Simulation summary

Q: What does DFT (PBEsol) give for the band of the Si-O stretch of OH bonded to Si (mixed with the motion of the slab's own bonds; 2 modes per cell) at the reacting site after the step O-MoCl4* + SiH4 → O-MoHCl3* + SiH3Cl (earlier: MoCl5 binds at O-H and loses Cl as HCl) on α-cristobalite SiO2(101) with 4.9 single silanols per nm² (1.6 nm² cell) (remark: not checked against measurements; the product may have lower forms)?
A: The infrared intensity (per cell, field normal to the surface) is 26 km/mol.